KMgPO4 (space group Pna21); DFT (r2SCAN); electronic contribution to the dielectric constant from r2SCAN 2.27
rutile-type ZrO2; DFT (r2SCAN); electronic contribution to the dielectric constant from r2SCAN 4.67; vs experiment: ZrO2 (tetragonal, P42/nmc): electronic permittivity 4.9 (average over directions)
Cs4Fe3AuAl3H18 (space group P-1); DFT (r2SCAN); electronic contribution to the dielectric constant from r2SCAN 3.43
AlB4P4N (space group R3m); DFT (r2SCAN); electronic contribution to the dielectric constant from r2SCAN 7.91
Ba2Ca2Sb2O (space group I4/mmm); DFT (r2SCAN); electronic contribution to the dielectric constant from r2SCAN 8.00
Al4BeS7 (space group C2/m); DFT (r2SCAN); electronic contribution to the dielectric constant from r2SCAN 5.92
LiP (space group P3221); DFT (r2SCAN); electronic contribution to the dielectric constant from r2SCAN 12.48
GaCdF5 (space group C2/c); DFT (r2SCAN); electronic contribution to the dielectric constant from r2SCAN 2.25
CuSi2BP4 (space group I-42m); DFT (r2SCAN); electronic contribution to the dielectric constant from r2SCAN 11.56
BaSbSe2F (space group P21); DFT (r2SCAN); electronic contribution to the dielectric constant from r2SCAN 5.94
HgIrRu3Sb9Te3 (space group R3); DFT (r2SCAN); electronic contribution to the dielectric constant from r2SCAN 21.85
HgMg4S5 (space group R3m); DFT (r2SCAN); electronic contribution to the dielectric constant from r2SCAN 4.47